Compound	Space group	Method	Stiffness coefficient c<sub>46</sub> [GPa]
Zn(H2PO2)2·H2O	P21/c	r²SCAN	0.2